Computed values

According to r2SCAN, the (1 1 1) surface plane of frankdicksonite (BaF2) (top layer F, then Ba, from the bulk band edges) has a conduction band minimum below the vacuum level of 0.5 eV. At the r²SCAN+rVV10 level, the (001) surface of Rb4P21I in Cmcm (ending in half a plane of Rb over 2 P, from the bulk band edges) shows a conduction band minimum below the vacuum level of 3.1 eV. According to HSE06, the (1 0 0) Ga1 H4 Na1 surface in Cmcm (top layer H, then NaGaH2, from the bulk band edges) has a conduction band minimum below the vacuum level of 1.6 eV. According to r²SCAN+rVV10, the (10-14) Ba1 Se1 Sr1 Te1 surface in R3m (top layer BaSe, then SrTe, from the bulk band edges) has a conduction band minimum below the vacuum level of 2.5 eV. According to HSE06, the (100) surface of CuAlO(AsO4) in P21/c (ending in Cu over O, from the bulk band edges) has a conduction band minimum below the vacuum level of 4.8 eV. According to HSE06, the (1 0 0) ordered Mg0.25Cd0.75Te surface in Amm2 (top layer Cd2Te2, then MgCdTe2, from the bulk band edges) has a conduction band minimum below the vacuum level of 4.0 eV. At the r²SCAN+rVV10 level, the (1 0 0) Ba1 Bi1 F1 Mg1 surface in P4/nmm (top layer Ba1 Bi1 F1 Mg1, then Ba1 Bi1 F1 Mg1, from the bulk band edges) shows a conduction band minimum below the vacuum level of 2.3 eV. At the r2SCAN level, the (0 1 -1) Ca4 O20 Si4 Ti3 Zr1 surface in P-1 (top layer O, then O and Ca2Si2O2, from the bulk band edges) shows a conduction band minimum below the vacuum level of 4.4 eV.